First-principles data

spinel Al2CdS4 by perturbation theory (r2SCAN) → electronic permittivity, as AMSET was given it 5.7
BaTe3 (space group P-421m) by perturbation theory (r2SCAN) → electronic permittivity, as AMSET was given it 11.3
CdHgS2 (space group Pna21) by perturbation theory (r2SCAN) → electronic permittivity, as AMSET was given it 7.0
Al2MgSiN4 (space group Pmn21), temperature: 900, bands: hse06, carriers: holes, doping: 19 by perturbation theory (r2SCAN) → electronic permittivity, as AMSET was given it 4.1
ScBi3S6 (space group P21/m), temperature: 900, bands: hse06, carriers: holes, doping: 19 by perturbation theory (r2SCAN) → electronic permittivity, as AMSET was given it 11.6
Sn2Zn2Sb3P (space group C2), temperature: 900, bands: hse06, carriers: electrons, doping: 19 by perturbation theory (r2SCAN) → electronic permittivity, as AMSET was given it 15.9
orthorhombic ZnGeN2 by perturbation theory (r2SCAN) → electronic permittivity, as AMSET was given it 5.5
γ-Ca2SiO4 (space group Pnma) by perturbation theory (r2SCAN) → electronic permittivity, as AMSET was given it 2.8
GaBeCuSe3 (space group Cm) by perturbation theory (r2SCAN) → electronic permittivity, as AMSET was given it 7.7
SnLi2Se3 (space group Cc) by perturbation theory (r2SCAN) → electronic permittivity, as AMSET was given it 5.2
ZnTeO4 (space group P2/c) by perturbation theory (r2SCAN) → electronic permittivity, as AMSET was given it 4.3
PdCuSbS3 (space group P212121) by perturbation theory (r2SCAN) → electronic permittivity, as AMSET was given it 17.3
wurtz-stannite CdAg2GeS4, temperature: 600, bands: hse06, carriers: electrons, doping: 19 by perturbation theory (r2SCAN) → electronic permittivity, as AMSET was given it 6.3
warwickite MgGaO4B by perturbation theory (r2SCAN) → electronic permittivity, as AMSET was given it 3.2
Zn2SiTe4 (space group I-4), temperature: 600, bands: hse06, carriers: electrons, doping: 19 by perturbation theory (r2SCAN) → electronic permittivity, as AMSET was given it 8.7
Ge2TeSe (space group R3m), temperature: 900, bands: hse06, carriers: electrons, doping: 19 by perturbation theory (r2SCAN) → electronic permittivity, as AMSET was given it 29.6
Mg4TeSe3 (space group Pmn21), temperature: 900, bands: hse06, carriers: electrons, doping: 19 by perturbation theory (r2SCAN) → electronic permittivity, as AMSET was given it 4.5
Cu2MgSnS4 (space group I-42m) by perturbation theory (r2SCAN) → electronic permittivity, as AMSET was given it 7.7
Nb2S9 (space group P-1) by perturbation theory (r2SCAN) → electronic permittivity, as AMSET was given it 6.5
AlHg2CuTe4 (space group I-4), temperature: 900, bands: hse06, carriers: electrons, doping: 19 by perturbation theory (r2SCAN) → electronic permittivity, as AMSET was given it 11.4
CuPt-ordered Ga2AsP (space group R3m) by perturbation theory (r2SCAN) → electronic permittivity, as AMSET was given it 10.3